DFT results

According to r²SCAN+rVV10 shifted to the HSE06 gap, trigonal Sc2S3 in P-3m1 has a n⊥c (λ = 589 nm) of 2.84 and a refractive index nc at 589 nm of 2.55.
According to r²SCAN shifted to the HSE06 gap, trigonal BaCu2Se2 in P-3m1 has a n⊥c (λ = 589 nm) of 3.19 and a refractive index nc at 589 nm of 3.47.
At the r²SCAN+U+rVV10 shifted to the HSE06 gap level, monoclinic CsTi2Br7 in P2_1/m shows a RI at 589 nm (vibration direction 30° from a) of 1.96, an index of refraction at 589 nm for light polarized 31° from the c-axis of 2.11 and a refractive index n along [010] at λ = 589 nm of 2.11.
At the r²SCAN shifted to the HSE06 gap level, LaCe2CuN4 in Cmcm shows a RI at 589 nm (along a) of 4.16, a refractive index n along [010] at λ = 589 nm of 4.00 and a refractive index nc at 589 nm of 4.13.
At the r²SCAN shifted to the HSE06 gap level, tetragonal Rb2KTcO4 in I-4 shows a n⊥c (λ = 589 nm) of 1.97 and a refractive index nc at 589 nm of 1.83.
At the r²SCAN shifted to the HSE06 gap level, BiTa3O9 in P21/m shows an index of refraction at 589 nm for light polarized 10° from the c-axis of 2.25, a refractive index n along [010] at λ = 589 nm of 2.37 and a refractive index at 589 nm nearly normal to the bc plane of 2.37.
At the r²SCAN shifted to the HSE06 gap level, triclinic Ca8Zn4Ge5Si3O28 in P1 shows an index of refraction at 589 nm for light polarized 29° from the c-axis of 1.73, a RI at 589 nm (vibration direction 7° from a) of 1.74 and a refractive index at 589 nm in a direction 52° from the b axis of 1.75.
According to r²SCAN+rVV10 shifted to the HSE06 gap, monoclinic RbAgBiBr6 in C2 has a RI at 589 nm (vibration direction 36° from a) of 1.94, a refractive index n along [010] at λ = 589 nm of 2.55 and an index of refraction at 589 nm for light polarized 41° from the c-axis of 2.61.
At the r²SCAN shifted to the HSE06 gap level, monoclinic Y2Ag2US6 in C2/m shows an index of refraction at 589 nm for light polarized 28° from the c-axis of 2.31, a RI at 589 nm (vibration direction 23° from a) of 2.44 and a refractive index n along [010] at λ = 589 nm of 2.45.
At the r²SCAN shifted to the HSE06 gap + SOC level, monoclinic LiAgBi2S4 in P2/m shows an index of refraction at 589 nm for light polarized 8° from the c-axis of 4.30, a refractive index n along [010] at λ = 589 nm of 4.56 and a refractive index at 589 nm nearly normal to the bc plane of 4.45.
According to r²SCAN+rVV10 shifted to the HSE06 gap, tetragonal NbPS6 in I4_1/acd has a n⊥c (λ = 589 nm) of 2.76 and a refractive index nc at 589 nm of 2.83.
According to r²SCAN+rVV10 shifted to the HSE06 gap, Gd6NiCl10 in P-1 has an index of refraction at 589 nm for light polarized 24° from the c-axis of 1.22, a RI at 589 nm (vibration direction 30° from a) of 1.36 and a refractive index at 589 nm in a direction 54° from the b axis of 1.54.
At the r²SCAN shifted to the HSE06 gap level, tetragonal NaBaAgGeS4 in I-4 shows a n⊥c (λ = 589 nm) of 2.36 and a refractive index nc at 589 nm of 2.27.
According to r²SCAN shifted to the HSE06 gap + SOC, triclinic K6U2Mo4O21 in P-1 has a refractive index at 589 nm in a direction 23° from the b axis of 1.80, a RI at 589 nm (vibration direction 16° from a) of 1.82 and an index of refraction at 589 nm for light polarized 36° from the c-axis of 1.85.
According to r²SCAN shifted to the HSE06 gap, orthorhombic AgBiOSe in Pca2_1 has a RI at 589 nm (along a) of 3.89, a refractive index n along [010] at λ = 589 nm of 3.58 and a refractive index nc at 589 nm of 3.87.
According to r²SCAN+rVV10 shifted to the HSE06 gap, trigonal WMo2Te4Se2 in P3m1 has a n⊥c (λ = 589 nm) of 4.92 and a refractive index nc at 589 nm of 3.66.
According to r²SCAN shifted to the HSE06 gap, monoclinic LaGaTiO5 in C2/c has a RI at 589 nm (vibration direction 9° from a) of 2.10, a refractive index n along [010] at λ = 589 nm of 2.10 and a principal refractive index at 589 nm (axis nearly normal to the ab plane) of 2.16.
According to r²SCAN+rVV10 shifted to the HSE06 gap, monoclinic RbBaAsS4 in P2_1/m has an index of refraction at 589 nm for light polarized 47° from the c-axis of 2.13, a RI at 589 nm (vibration direction 28° from a) of 2.18 and a refractive index n along [010] at λ = 589 nm of 2.19.
At the r²SCAN+U shifted to the HSE06 gap level, monoclinic BaMn(PO4)ClF in P2_1/c shows a refractive index along a* (λ = 589 nm) of 1.74, a refractive index n along [010] at λ = 589 nm of 1.89 and a refractive index nc at 589 nm of 1.90.
At the r²SCAN+rVV10 shifted to the HSE06 gap level, Rb4ScSbCl12 in P4/mmm shows a n⊥c (λ = 589 nm) of 1.85 and a refractive index nc at 589 nm of 1.88.
According to r²SCAN shifted to the HSE06 gap, triclinic BaCr2AsO10 in P-1 has an index of refraction at 589 nm for light polarized 40° from the c-axis of 1.90, a RI at 589 nm (vibration direction 42° from a) of 2.08 and a refractive index at 589 nm in a direction 39° from the b axis of 2.11.
According to r²SCAN+rVV10 shifted to the HSE06 gap, Mg3Sb2 in Fdd2 has a RI at 589 nm (along a) of 4.48, a refractive index n along [010] at λ = 589 nm of 4.18 and a refractive index nc at 589 nm of 3.81.
At the r²SCAN shifted to the HSE06 gap level, LiTlPdF6 in P42nm shows a n⊥c (λ = 589 nm) of 1.69 and a refractive index nc at 589 nm of 1.72.
According to r²SCAN shifted to the HSE06 gap, tetragonal CdZnO2 in I-42d has a n⊥c (λ = 589 nm) of 2.24 and a refractive index nc at 589 nm of 2.19.
According to r²SCAN+U shifted to the HSE06 gap, monoclinic Ba3SrCo4O12 in Pm has a refractive index n along [010] at λ = 589 nm of 2.34, an index of refraction at 589 nm for light polarized perpendicular to the ab-plane of 2.34 and a RI at 589 nm (along a) of 2.71.
According to r²SCAN shifted to the HSE06 gap, monoclinic Ba3Ho2Cu2PtO10 in C2/m has an index of refraction at 589 nm for light polarized 45° from the c-axis of 2.06, a refractive index n along [010] at λ = 589 nm of 2.07 and a RI at 589 nm (vibration direction 29° from a) of 2.20.
At the r²SCAN shifted to the HSE06 gap level, trigonal KRuAsO6 in P312 shows a n⊥c (λ = 589 nm) of 2.75 and a refractive index nc at 589 nm of 2.15.
According to r²SCAN shifted to the HSE06 gap, CaGa2SnO6 in R-3 has a n⊥c (λ = 589 nm) of 1.84 and a refractive index nc at 589 nm of 1.78.
According to r²SCAN+U shifted to the HSE06 gap, monoclinic GaV2O6 in Cm has a refractive index n along [010] at λ = 589 nm of 2.14, a RI at 589 nm (vibration direction 12° from a) of 2.24 and an index of refraction at 589 nm for light polarized 17° from the c-axis of 2.34.
According to r²SCAN+rVV10 shifted to the HSE06 gap, monoclinic C6H14Cl2N2O2Pt in Pc has a refractive index along a* (λ = 589 nm) of 1.70, a refractive index n along [010] at λ = 589 nm of 1.78 and a refractive index nc at 589 nm of 1.87.
At the r²SCAN+rVV10 shifted to the HSE06 gap level, Cs2K3NiAs2 in P63/mmc shows a n⊥c (λ = 589 nm) of 2.26 and a refractive index nc at 589 nm of 2.70.
At the r²SCAN+U shifted to the HSE06 gap level, monoclinic Sr2HoMoO6 in P2_1/c shows a principal refractive index at 589 nm (axis nearly normal to the ab plane) of 1.45, a RI at 589 nm (vibration direction 9° from a) of 1.80 and a refractive index n along [010] at λ = 589 nm of 1.89.